SnGaFeZr6 (P-6), -2% biaxial strain in the (0001) plane by r²SCAN => electronic DOS in a window of about ±0.2 eV centered on the Fermi energy 1.135 states/eV per atom, E_strain 9.061 meV/atom, mean biaxial stress (tension positive) -3.124 GPa
CdHgSeTe (Pmm2), Pmm2 order with 67% unlike pairs by HSE06 (remark: doubtful: it includes the strain energy of another functional's geometry) => relative energy vs. P-4m2 ordering 2.812 meV/atom
Bi5Y6S (C2/m) by r²SCAN => electronic DOS in a window of about ±0.4 eV centered on the Fermi energy 0.224 states/eV per atom
Cd4Hg2SeTe5 (Cm) by vdW-DF3-opt1 (remark: doubtful: it includes the strain energy of another functional's geometry) => formation energy -0.28 eV per atom
XeC2O4F2 (C2/m), -3% biaxial strain in the (100) plane by HSE12 (remark: doubtful) => hole effective mass mh* harmonically averaged over directions 3.656 m0
BiF3 (P63/mmc), at 2.5 GPa by HSE06+BSE => median energy of optical transitions 7.152 eV
ZnAg2F4 (I4/mmm) by GLLB-SC => electron band mass 0.48 m0
C11H20N2O3 (P1) by rVV10 => formation energy -0.35 eV per atom
Pt5Yb (Cm) by PBEsol => average volume per atom 16.9 Å³ per atom
Cu6Ir (R-3m) by r²SCAN => formation energy 0.09 eV per atom
Fe2ThSi2 (I4/mmm), -3.6% uniaxial strain along [100], other dimensions held by PBEsol => lowest zone-centre optic mode frequency (negative when imaginary) 143.7 cm-1
K2TiFCl4 (P4/mmm) by SevenNet-0 (machine-learned potential) => average volume per atom 27.5 Å³ per atom
GeGaSbSe (P3m1) by rev-vdW-DF2 (remark: doubtful: the gap is so narrow that the bands may be crossed or inverted) => theoretical VBM–CBM gap 0.08 eV
C4H12CuN2O4 (P21/c) by PBEsol+U+SOC => max. atomic spin moment ms 0.637 μ_B, maximum magnitude of the site-projected orbital moment 0.041 μ_B
Co3Si (Pm-3m) by HSE06 => average volume per atom 11.5 Å³ per atom
B2 CoSi, spins alternating (111) planes by WC => electronic DOS in a window of about ±0.4 eV centered on the Fermi energy 0.908 states/eV per atom, max. atomic spin moment ms 0.000 μ_B